HSE06 hybrid DFT predicts that La on Hf's site next to Sc on Hf's site in monoclinic HfO2 [P21/c] (remark: the host may rearrange around La_Hf–Sc_Hf(0)) has a net spin moment (charge 0) of 0 μB.